| Compound | Symmetry | System | Method | Remark | Result |
|---|---|---|---|---|---|
| Ge(100)-(2×1):Cl (one Cl per dimer atom) with 18.8 O per nm² adsorbed | - | removal of one surface atom as GeCl(g), surface area of 1.28 nm² per cell | r²SCAN+rVV10 | not checked against measurements; a rebuilt layer, which a real surface needn't reach; an upper bound | lowest-energy removal cost among the sites examined, any ligands taken off the surface 3.47 eV |
| CoCl* → Co* + Cl* step on the (110) surface of CoSi₂ with mixed Co/Si termination | - | - | harmonic transition-state theory on RPBE//rev-vdW-DF2 | - | log10 of the rate constant of the forward reaction in s⁻¹ at 200 °C 12.5; log10 of the rate constant of the forward reaction in s⁻¹ at 300 °C 12.5; log10 of the rate constant of the forward reaction in s⁻¹ at 400 °C 12.4; log10 of the reverse rate coefficient in s⁻¹ per surface site at 300 °C, for unit coverages of the reacting species 8.2 |
| (0001)-oriented LaF₃ surface | - | ligand transfer F* + AlCl(CH3)2 → CH3* + AlFCl(CH3), which hands CH3 to a top La atom (originally bonded to 9 F; already with 1 CH3 in place of as many F), surface area of 1.33 nm² per cell | r²SCAN+rVV10 | this method missed its lab check on barriers; a higher saddle may lie on the way; a lower path may exist | Ea from the adsorbed state 2.11 eV; transition state energy with respect to the separated reactants 0.21 eV; reverse barrier from the adsorbed products 0.55 eV |
| dried non-crystalline SiO₂ with strained, surface-exposed Si and free OH at an areal density of 1.4 nm⁻² | - | surface Si atom (bonded to 4 O, and to Cl of the adsorbate; 1.1 Å below the adsorbate-free surface's top heavy atom) beside intact adsorbed HfCp2Cl2, areal coverage of 0.69 per square nanometer | PBEsol ΔSCF on r²SCAN+rVV10 geometries | its lab check passed, but had no case like this; one small patch, and a learned potential made the glass; the surface is metastable, as it has a lower form | binding energy Eb of the silicon 2p3/2 level with respect to the vacuum level of the surface without adsorbates (calibrated to one measured line) 108.84 eV; Si 2p3/2 CLS relative to the substrate component 0.27 eV |
| c-silicon | - | interstitial Re atom, charge 0, spin 1/2, about D2 symmetry, nucleus: Si with 4 Si at 2.35 to 2.36 Å, 4.5 Å from the atom with the most spin, mean of 4 alike, the lower in axial coupling's size of 2 such | r²SCAN on HSE06 geometries | - | Voronoi spin population of the atom 0.005 electrons |
| magnesium aluminate spinel | - | K atom occupying a Mg lattice site, dopant-favourable growth limit, (Δμ_K, Δμ_Mg) = (-2.39, -5.07) eV with respect to the elements | r²SCAN with HSE06 band edges + a polaron self-interaction correction | not converged with the cell's size; not checked against measurements | charge-state 0 formation energy (EF at the VB maximum) 4.34 eV |
| TaN (tantalum nitride) | P6̄2m, no. 189 | interstitial Mn atom | r2SCAN | not checked against measurements; may not be converged with the cell's size | Mn defect formation energy (reference: elemental bulk Mn) 7.35 eV |
| bare Cu(100) | - | ordered monolayer of C6H6O (R-OH → RO* + ½ H2, R = phenyl) | optB88-vdW on rev-vdW-DF2 geometries | this kind of calculation missed its lab check | most stable coverage by energy per molecule (among 3.94, 4.51 and 5.26) 3.94 molecules/nm² |
| Si₀.₅Ge₀.₅(100) dimer row with OH on Si and H on Ge in every dimer, alternating side to side | - | band of the symmetric Mo-O stretch of O bonded to Mo (one mode per cell) at the reacting site after the step O-H* + MoO2Cl2 → O-MoO2Cl* + HCl, in-plane cell area of 1.2 nm² | r²SCAN+rVV10 | not checked against measurements; one random arrangement of the alloy; the product may have lower forms | absolute IR intensity A per cell (E-field perpendicular to the surface) 18 km/mol |
| polar Pca2₁ phase of HfO₂ with 6.25 cat.% Sr and compensating vacancies on 3.12% of O sites | - | uniform switching with polar-spacer interchange, (111) film, ε_biax = 0%, one quasirandom Hf₃₀Sr₂O₆₂ cell | PBEsol | not checked against measurements | ferroelectric switching barrier 65.3 meV per formula unit; energy of the switched state relative to the initial state, with the dopant sites unchanged 53.9 meV per formula unit; spontaneous polarisation along c, taken as half the switched charge 46.5 μC cm⁻² |
| non-defective Si-O bond near the SiO₂-on-Si₀.₇₅Ge₀.₂₅(001) interface (Si₀.₇₅Ge₀.₂₅ strained to Si) | - | 0.8 Å into the amorphous SiO2 from interface 1, total charge 0, reaction: Si-O + NH3 → Si-NH2 + H-O | r²SCAN+rVV10 + transition-state theory with a kT/h prefactor | one path at one site in one model; may include a change elsewhere in the stack; not checked against measurements | log10 kf (kf in s⁻¹, ZPE-corrected) at 125 °C -14.6; log10 kf (kf in s⁻¹, ZPE-corrected) at 400 °C -3.1; log10 of the reverse-reaction rate per second with zero-point vibrational energy correction, 125 °C 9.3; log10 of the reverse-reaction rate per second with zero-point vibrational energy correction, 400 °C 11.0 |
| Cl-covered Ge(001)-2×1 | - | reaction SiH2Cl2(g) + Cl* → H* + SiHCl3(g) (exchange with a surface group; the two bonds swap partners) at a surface Sn atom next to Ge, 2.56 nm² cell | transition-state theory on HSE06-D3(BJ)//r²SCAN+rVV10 | not checked against measurements | lg(r/s⁻¹) per free surface site, gas → TS, 1 Torr, 300 °C -7.6; lg(r/s⁻¹) per free surface site, gas → TS, 1 Torr, 400 °C -6.3; lg(r/s⁻¹) per free surface site, gas → TS, 1 Torr, 500 °C -5.4; common logarithm of the rate constant in s⁻¹ for the adsorbed reactant to cross the barrier at 300 °C 1.2; common logarithm of the rate constant in s⁻¹ for the adsorbed reactant to cross the barrier at 400 °C 2.8; common logarithm of the rate constant in s⁻¹ for the adsorbed reactant to cross the barrier at 500 °C 3.9 |
| m-hafnium oxide | - | In–C complex (In_Hf–C_O), charge 0, spin 1/2, on the O site with 3 Hf at a mean 2.08 Å, about C1 symmetry, nucleus: O with 3 Hf at 2.13 to 2.18 Å and 1 In at 2.42 Å, 2.87 Å from the atom with the most spin | HSE06 | - | principal component of A(¹⁷O) with the smallest absolute value -2.56 MHz; principal component of A(¹⁷O) with the second-largest magnitude -2.80 MHz; ¹⁷O principal hyperfine coupling constant (largest in magnitude) -10.7 MHz; core-polarization contribution to the ¹⁷O isotropic hyperfine coupling constant 1.89 MHz |
| gas-phase oxidative addition Ir(EtCp)(CO) + Si2H6 → Ir(EtCp)(SiH3)2(CO) | - | - | r²SCAN-D4//ωB97X-D3(BJ) | the same calculation in ωB97M-V missed its lab check on transition metals' reaction enthalpies; strong spin-orbit coupling is left out | molar reaction enthalpy ΔrH at T = 298 K -335.6 kJ mol⁻¹ |
| H interface diffusion at the Ir(111) ∥ TaN(0001) CSL interface (WC-type TaN, Ta termination) | - | lattices matched 16:13 by surface cells, in-plane rotation 13.9°, TaN lattice strained to fit by 2.7% and 2.7% | PBEsol | the same calculation in r2SCAN missed its lab check; an idealized interface | activation energy Q for diffusion parallel to [1̄01], incl. any defect formation 1.16 eV; activation energy Q for diffusion parallel to [12̄1], incl. any defect formation 1.16 eV; activation energy difference relative to bulk diffusion, along the easiest direction 0.74 eV; Qgb,min − Q_bulk + E_seg -0.39 eV |
| a-TiSi₂O₆ | - | one N2 molecule | transition-state theory on r²SCAN on r²SCAN+rVV10 geometries | not checked against measurements; a learned potential made the glass; uncertain by an order of magnitude or more; a real film may be far more permeable | base-10 logarithm of the dilute-gas permeability P in mol/(m s Pa) at 25 °C, median across 5 cells -38.8; base-10 logarithm of the dilute-gas permeability P in mol/(m s Pa) at 200 °C, median across 5 cells -30.1; base-10 logarithm of the dilute-gas permeability P in mol/(m s Pa) at 400 °C, median across 5 cells -25.7; base-10 logarithm of the dilute-gas permeability P in mol/(m s Pa) at 900 °C, median across 5 cells -21.1 |
| pristine platinum (111) substrate | - | Cl atom (in Cl3Si; bonded to Si, and to Pt of the surface) of reacted SiHCl3 (split into Cl3Si (on Pt) and H (on Pt)), areal coverage of 0.94 per square nanometer | RPBE ΔSCF on r²SCAN+rVV10 geometries | not checked against measurements; other products may be lower | Cl 2p3/2 binding energy shift relative to Cl bonded to Si in gas-phase SiHCl₃ (work function of the adsorbate-free surface added) -2.29 eV |
| alpha-Al2O3 | R-3c | Y on Al's site next to Zn on Al's site, charge +1, spin 1, about C1 symmetry, nucleus: O with 2 Al at 1.89 to 1.91 Å, 1 Zn at 2.05 Å and 1 Y at 2.12 Å, 2.61 Å from the atom with the most spin | r²SCAN on HSE06 geometries | in a test radical the isotropic part was over 25% off the all-electron value | isotropic part of the ¹⁷O hyperfine tensor -35.2 MHz; anisotropic ¹⁷O hyperfine coupling constant b (A∥ = a + 2b) -18.3 MHz |
| a shorted capacitor of wurtzite Al0.67Sc0.33N (0001) on W(110) and under Al(111) | - | 8 cation planes thick, ordered alloy with zigzag chains of the rarer cation, bcc W and fcc Al strained to fit the film, abrupt single-domain model, at the bottom electrode | RPBE on r²SCAN+rVV10 geometries | the same calculation in r2SCAN+rVV10 missed its lab check; an electrode reconstructed; includes any change in the interface's bonding | n-type SBH difference between polarization states (away from minus toward the electrode) -0.56 eV |
| Pt₂Al₃ | P3̄m1, no. 164 | suspended 0.62 nm diameter [0001]-oriented nanowire, modeled as a periodic Al₆Pt₄ cell of 10 atoms | r2SCAN | - | proportion of bulk bonds up to 3.09 Å long missing from the unrelaxed as-cut structure 43 %; fraction of atoms with CN < CN_bulk in the ideal bulk-truncated structure 100 % |
| the reaction NH3* → NH2* + H* on Ir(111) precovered with 9.7 O per nm² | - | 1.03 nm² cell | r²SCAN+rVV10//rev-vdW-DF2 | the same calculation in rev-vdW-DF2 missed its lab check on clean surfaces' barriers; the barrier may be too high, as the path starts above the reactants' lowest state; the layer rearranges into a higher form than its reference, and a lower one may exist; the search may have missed a lower arrangement of the layer | ETS relative to the gas-phase reactant 0.54 eV; ETS(covered) − ETS(clean), both relative to the gas phase 0.61 eV |
| 2H-tungsten disulfide | P6₃/mmc, no. 194 | C atom occupying a S lattice site, spin-polarized, total moment 0 μB at charge state 0 and 1 μB at charge state -1 | DD-r²SCAN | from an extrapolated curve; such barriers missed their lab check, and real ones can be far lower | ΔEb for electron capture, q = 0 (classical, from potential energy curves along the configuration coordinate) 1.24 eV; hole capture barrier Eb (classical, CCD, initial charge state q = -1) 0.89 eV |
| cubic boron arsenide | F4̄3m, no. 216 | Li atom occupying a B lattice site | HSE06 | - | photoluminescence linewidth at room temperature for recombination of a conduction-band electron with the defect in charge state -1 0.28 eV |
| monoclinic zirconia | - | N–N complex (N_O–N_O), charge -1, spin 1/2, on the O site with 4 Zr at a mean 2.21 Å and the O site with 4 Zr at a mean 2.21 Å, about Ci symmetry, nucleus: O with 3 Zr at 2.05 to 2.17 Å, 3.01 Å from the atom with the most spin, mean of 2 alike | HSE06 | this charge is never the stable one | isotropic part of the ¹⁷O hyperfine tensor -1.83 MHz; anisotropic ¹⁷O hyperfine coupling constant b (A∥ = a + 2b) -1.85 MHz; ¹⁷O quadrupolar coupling constant CQ -0.65 MHz; asymmetry parameter η 0.27; Voronoi spin population of the atom 0.011 electrons; atomic p spin population ρp (PAW sphere) 0.009 electrons |
| H interstitial near the SiO₂/4H-SiC(112̄0) interface | - | in 4H-SiC at 6.8 Å from interface 1, charge-dependent bonding: 1 C + 1 Si (+1), 4 Si (-1) | HSE06 | one site in one model; a metastable level; its depth differs with its charge; this method missed its lab check; includes rebonding | E_opt(0 → -1) above EV of 4H-SiC 1.98 eV; E_relax after vertical transition (0 → -1) 0.74 eV; E_opt(-1 → 0) above EV of 4H-SiC 0.58 eV; E_relax after vertical transition (-1 → 0) 0.65 eV; offset ΔQ of the potential energy minima in the configuration coordinate diagram, 0/-1 3.4 amu^½ Å |
| ordered Ga₀.₁₂₅Al₀.₈₇₅N | Cm, no. 8 | C atom occupying an Al lattice site, ordered alloy, Wyckoff position 4b, coordinated by 4 N at an average distance of 1.89 Å | r2SCAN | - | number of unpaired spins in charge state -2 1; number of unpaired spins in charge state -3 0.0 |
| formation of SiH(OH)(ONH₂)(SiH₃) and SiH₄ from NH₂OH and SiH(OH)(SiH₃)₂ in aqueous solution | - | 1 M in pure H2O, no dissociation, no explicit solvent waters | ωB97M-V/SMD//B3LYP-D4 | checked against only a few measurements | G(products) − G(reactants) at 25 °C -101.7 kJ mol⁻¹; reaction electronic energy -100.4 kJ mol⁻¹ |
| gaseous VCl3(NiPr2) | - | name: trichloro(diisopropylamido)vanadium | ωB97X-D3(BJ) | - | Hirshfeld charge on V 0.34 e; lowest Hirshfeld partial charge on any Cl atom -0.18 e; most positive Cl net atomic charge by Hirshfeld partitioning -0.14 e; net Hirshfeld charge on the diisopropylamido (NiPr₂) ligand 0.16 e; Hirshfeld spin population ρ_spin(V) 1.07; minimum Hirshfeld spin population on any Cl atom 0.02 |
| gaseous VH(NHMe)3⁻ | - | triplet, anion of: hydridotris(methylamido)vanadium | ωB97X-D3(BJ) | - | Hirshfeld charge on V 0.22 e; Hirshfeld charge of the lone H atom attached to the central V atom -0.25 e; Hirshfeld charge on each methylamido ligand -0.32 e; Hirshfeld spin population ρ_spin(V) 1.86; integrated spin density on the monoatomic H ligand of the central V (Hirshfeld partitioning) 0.01; Hirshfeld spin population on each methylamido ligand 0.04 |
| gaseous Hf(NMe2)3(OSiH3)⁻ | - | doublet, anion of: tris(dimethylamido)(siloxo)hafnium | ωB97X-D3(BJ) | the ion is at best metastable | shortest Hf–N bond length (central atom to ligand) 2.097 Å; maximum centre-to-ligand Hf–N distance 2.130 Å; interatomic distance d(Hf-O) 2.066 Å; min ∠N-Hf-N 93 °; maximum N–Hf–N valence angle 124 °; minimum bond angle θ(N–Hf–O) 94 ° |
| InAlP₂:Be (P-4m2, 12.5% of Al sites, [Be] = 1.4×10²¹ cm⁻³) | - | ordered alloy, periodically repeated neutral dopants, lattice constants fixed at the undoped r2SCAN values, no SOC | LAK on r²SCAN geometries | the same calculation in HSE06 missed its lab check | optical effective mass of holes m*_opt 0.728 m0; Drude plasma frequency 1.61 eV |
| bixbyite indium oxide | - | N–Hf complex (N_O–Hf_In), charge 0, on the In site with 6 O at 2.13 to 2.23 Å, atom: Hf with 1 N at 2.07 Å and 5 O at 2.07 to 2.21 Å, part of the defect | PBEsol ΔSCF on r²SCAN geometries | such values missed their lab check, which had only other elements; the frozen core may make Hf's shifts 10 to 20% too large | Hf 4f BE shift referenced to the hafnium-on-indium defect with charge +1 -0.76 eV |